DFT results

According to r2SCAN, CuO₇Y₄ in C2/m has a Cu–O nearest-neighbor distance of 1.92 Å and an Y–O nearest-neighbor distance of 2.19 Å.
At the r2SCAN+U level, CdO₇V₃ in Pnma shows a V–O nearest-neighbor distance of 1.62 Å and a Cd–O nearest-neighbor distance of 2.22 Å.
According to r2SCAN+rVV10, Al₂AuCuTe₄ in I4̄ has a Cu–Te nearest-neighbor distance of 2.57 Å, an Al–Te nearest-neighbor distance of 2.63 Å and an Au–Te nearest-neighbor distance of 2.72 Å.
According to r2SCAN, CdCrO₄ in Cmcm has a Cr–O nearest-neighbor distance of 1.61 Å and a Cd–O nearest-neighbor distance of 2.26 Å.
According to r2SCAN, elpasolite Cs2NaYF6 in Fm-3m has an Y–F nearest-neighbor distance of 2.18 Å, a Na–F nearest-neighbor distance of 2.34 Å and a Cs–F nearest-neighbor distance of 3.19 Å.
According to r2SCAN, Y2SiO4S in Pbcm has a Si–O nearest-neighbor distance of 1.63 Å, an Y–O nearest-neighbor distance of 2.31 Å and an Y–S nearest-neighbor distance of 2.71 Å.
According to r2SCAN+U, AgMo₃O₁₄P₂ in P2₁/m has a P–O nearest-neighbor distance of 1.52 Å, a Mo–O nearest-neighbor distance of 1.68 Å and an Ag–O nearest-neighbor distance of 2.38 Å.
At the r2SCAN level, BaO₃Sr₂ in P3̄m1 shows a Sr–O nearest-neighbor distance of 2.61 Å and a Ba–O nearest-neighbor distance of 2.72 Å.